Q: What does r2SCANh give for ordered Cs₀.₅K₀.₅OsF₆ (R3̄m)?
A: The photon energy at which the absorption coefficient reaches 10 μm⁻¹ is 5.768 eV, the optical reflectance for 589 nm light is 5.383 %, the index of refraction n for 589 nm light is 1.604, the optical constant k at λ = 589 nm is 0.000, the index of refraction n for 193 nm light is 1.370 and the optical constant k at λ = 193 nm is 1.544.

Task: estimate the DFT (r2SCAN) result for the (0001) surface of IrCo2Al4 (R-3m) (6.5 Å film).
Answer: mean density of states in a window of roughly ±0.2 eV centred on EF 0.625 states/eV per atom

Q: What does hybrid DFT (HSE06) give for Hf₄Zr₄C₄N (C2/m)?
A: The formation energy is -1.0 eV per atom.

Q: What does hybrid DFT (HSE06) give for Ca₂Al₃Si₄ (P2₁)?
A: The mean density of states in a window of roughly ±0.4 eV centred on EF is 0.283 states/eV per atom.

Q: What does r2SCAN+D3(BJ) give for the (111) surface plane of L12 TaRh₃ (Pm3̄m) (13.3 Å slab)?
A: The γ_surf is 3.2 J/m².

Q: What does BEEF-vdW give for Nb₂CuZn₃ (P6₃/mmc)?
A: The mean density of states in a window of roughly ±0.4 eV centred on EF is 0.871 states/eV per atom.

Q: What does HSE12s give for SrAu₂AgZn₂ (P3̄m1)?
A: The calculated bandgap is 0.0 eV.

Q: What does DFT (PBEsol) give for the (112̄0) surface plane of NiAgCu₂In₂ (P3m1) (8.8 Å slab)?
A: The γ_surf is 1.0 J/m².

Task: estimate the DFT (PBEsol) result for the (001) surface plane of CaPd₂Sb (Pnma) (9.1 Å slab).
Answer: mean density of states in a window of roughly ±0.2 eV centred on EF 0.456 states/eV per atom

Task: estimate the HSE12s result for Chevrel-phase Mo₃Te₄.
Answer: calculated largest energy gap near the Fermi level 1.094 eV
Measurements on Mo3Te4 (R-3) find a band gap of 0 eV (hR15, a metal, no gap).

Q: What does DFT (PBEsol) give for Ta₂AuAl (P4mm)?
A: The mean density of states in a window of roughly ±0.2 eV centred on EF is 0.559 states/eV per atom, the ⟨vF⟩ is 3.746 10⁵ m/s, the second-order elastic constant C11 is 294.7 GPa, the second-order elastic constant C12 is 124.7 GPa, the second-order elastic constant C13 is 142.2 GPa and the second-order elastic constant C33 is 241.1 GPa.

Q: What does sX-LDA give for the (110) surface of LiTlSe2 (I-42d) (10.5 Å film)?
A: The EA is 4.8 eV.

Task: estimate the DFT (r2SCAN) result for a neutral Ga monovacancy in Ga₂AlSb₃ (Cm) (36 atoms/cell).
Answer: mean radial displacement of the defect's first coordination shell (positive outward) -0.197 angstrom and max. displacement of host atoms 0.298 angstrom

Task: estimate the PET-OMat-S (machine-learned potential) result for Pr₂Pt₂In (P4/mbm).
Answer: VRH shear modulus G 28.64 GPa, Hill Young's modulus EH 77.28 GPa, second-order elastic constant C11 107.3 GPa, second-order elastic constant C12 77.25 GPa, second-order elastic constant C13 68.97 GPa and second-order elastic constant C33 123.2 GPa

Task: estimate the DFT (PBEsol) result for the (100) surface plane of Sr₂CuFeO₃S (P4/nmm) (9.6 Å slab).
Answer: electron work function 3.4 eV

Q: What does hybrid DFT (HSE06) give for the (110) surface of IrRhCoAl3 (P4mm) (8.3 Å film)?
A: The calculated bandgap is 0.0 eV.

Q: What does HISS give for ordered Hf₀.₆₂₅Ti₀.₃₇₅C (P1)?
A: The mean density of states in a window of roughly ±0.4 eV centred on EF is 0.089 states/eV per atom.

Task: estimate the r2SCAN+D3(BJ) result for a sheet of Pd2Te2SeS (P3m1) (1 layer).
Answer: formation energy -0.2 eV per atom

Q: What does r2SCAN+rVV10 give for the (101̄0) surface plane of Pd₅Ni (R32) (8.1 Å slab)?
A: The mean density of states in a window of roughly ±0.2 eV centred on EF is 1.021 states/eV per atom, the spin polarization ratio near the Fermi energy is -60.02 % and the maximum local spin moment is 1.309 μB.

Task: estimate the PET-OMat-S (machine-learned potential) result for a neutral Al monovacancy (site 2 of 4) in TiTaPt₂Al₄ (Pmm2) (32-atom simulation cell, with respect to the elemental phases).
Answer: formation energy E_f 2.2 eV

Task: estimate the EAM (force field) result for ZrPtPd4 (F-43m).
Answer: VRH shear modulus G 46.65 GPa, Hill Young's modulus EH 129.9 GPa, second-order elastic constant C11 250.3 GPa, second-order elastic constant C12 176.0 GPa, second-order elastic constant C44 54.30 GPa and highest zone-center phonon frequency of the computed cell 312.6 1/cm

Task: estimate the WC result for the (010) surface plane of ordered Hg₀.₅Zn₀.₅S₀.₇₅Se₀.₂₅ (Cm) (4.0 Å slab) (remark: doubtful: it includes the strain energy of another functional's geometry).
Answer: γ_surf 0.3 J/m²

Q: What does BEEF-vdW give for Mo substituting for Hg in Cu2HgSnTe4 (I-42m) (1 in 4) (remark: doubtful: it includes the strain energy of another functional's geometry)?
A: The substitution energy E_sub is 1.5 eV.

Q: What does HSE12 give for a free-standing 2D crystal of PdCuBr₆ (C2/m) (2-layer slab)?
A: The maximum local spin moment is 0.615 μB.

Task: estimate the DFT (r2SCAN) result for Cs₅AgO₂Te (P4/mmm).
Answer: volume 39 A^3/atom

Q: What does hybrid DFT (HSE06) give for the (112̄0) surface plane of ordered In₀.₆Ga₀.₄P₀.₈Sb₀.₂ (R3m) (4.1 Å slab) (remark: doubtful: it includes the strain energy of another functional's geometry)?
A: The γ_surf is 0.4 J/m².

Q: What does optPBE-vdW give for RbScHgBr₆ (P312) (remark: doubtful)?
A: The orientationally averaged effective hole mass (harmonic average) is 3.290 m0.

Q: What does PBE0 give for Rb₃WO₃F₃ (R3)?
A: The calculated largest energy gap near the Fermi level is 6.996 eV and the calculated E_gap (HOMO-LUMO) is 6.996 eV.

Task: estimate the DFT-LDA result for a (110)-oriented slab of PtZnIn (thickness of about 11 Å, with substitution of the outermost In by Sn).
Answer: mean density of states in a window of roughly ±0.2 eV centred on EF 0.405 states/eV per atom

Q: What does DFT (r2SCAN) give for the (101̄0) surface plane of Sc₃RuGa₂Al₃ (P6̄2m) (22.9 Å slab)?
A: The mean NN distance is 2.641 angstrom, the vertical distance between the film's topmost and bottommost nuclei is 21.71 angstrom and the min. internuclear distance is 2.519 angstrom.

Task: estimate the LAK result for a neutral Te monovacancy in HgZn₂SeTe₂ (I4̄m2) (30-atom simulation cell, with respect to the elemental phases) (remark: doubtful: it includes the strain energy of another functional's geometry).
Answer: formation energy E_f 0.6 eV

Task: estimate the DFT-LDA result for a substitutional Ga impurity at the Cd site (site 1 of 4) in Mg₃Cd₄S₆Se (Cm) (1 in every 8 substituted) (remark: doubtful: it includes the strain energy of another functional's geometry).
Answer: substitution energy E_sub 0.9 eV